formula  symmetry  system  method  result
AlN3Sc2  Immm  +3% biaxial strain in the (001) plane  r2SCAN  minimum optical phonon frequency ω_min at the Γ point (imaginary modes negative) -191.6 1/cm
Cd2SeTe  Cm  -  vdW-DF-cx  hole effective mass (harmonic mean over directions) 0.177 mₑ
FeRh2Pd  P4mm  -  PET-OMat-S (machine-learned potential)  single-crystal elastic constant C44 105.3 GPa; Poisson's ratio νH in the Hill approximation 0.283; vL (polycrystal) 5.111 km s⁻¹; polycrystalline transverse sound velocity 2.812 km s⁻¹; Debye temperature from elastic constants 387.2 K
F7LiMnZr  Cmcm  -  PBE+U  magnetic moment 0.5 μ_B/atom